First-principles data

crystal	symmetry	functional	result
monoclinic K3LiPa2S6	C2/m	r2SCAN+rVV10	principal component of the electric field gradient at the lithium site 0.031 ×10²¹ V/m²; lithium electric field gradient (EFG) asymmetry parameter 0.27; unsigned quadrupole coupling constant (QCC) of Li 0.030 MHz; highest-frequency Li NQR line 0.015 MHz
ErZnAl	P63/mmc	r2SCAN	imaginary dielectric function ε_2 (interband only) at 3 eV 13; imaginary dielectric function ε_2 (interband only) at 5 eV 8.1